Computed values

Within r2SCAN+rVV10, BaZnSe2 (space group Pnma, orthorhombic) is found to have a ρ_calc of 5.39 g/cc, an E_compound − E_competing phases of 42 meV atom⁻¹ and an E_coh of 3.91 eV/atom.
The (110) surface of NbFe2Ni8Ga5 (space group P4/mmm) was studied in learned potential, on a structure that it relaxed and DFT didn't, where its MLIP adsorption energy of H (MLIP-relaxed structure, no DFT relaxation) equals -0.73 eV, its MLIP adsorption energy of N (MLIP-relaxed structure, no DFT relaxation) equals -0.71 eV and its adsorption energy of NH2 predicted by a machine-learned interatomic potential on its own optimized structure, with no DFT optimization equals -0.94 eV.
Within r2SCAN, the (010) surface of NbGaSi (space group Fdd2, orthorhombic) (remark: on (010), with the saddle 0.21 eV below the gas) is found to have a r²SCAN barrier height Eb for dissociative chemisorption of gaseous H2 of 0 eV.
Within r2SCAN, Zr6Pb3C4 (space group R3m) is found to have a magnetic moment of 0.0 μB/atom.